First-principles data

compound  system  method  remark  surface stress component parallel to the 6.08 Å lattice vector (positive = tensile) [N/m]  surface stress τ transverse to the 6.08 Å unit-cell edge (τ > 0 tensile) [N/m]  magnitude of the shear component of the surface stress along the 6.08 Å axis [N/m]
C2/m β-Ga2O3 as a free-standing (-201) film of 6 cation layers  indexed on a 12.2 × 3.0 × 5.8 Å cell, 2×1 cell, with 2 × (O replaced by NH) on each face per 45 Å² cell  r2SCAN+rVV10  not checked against measurements  -3.70  -3.13  0.01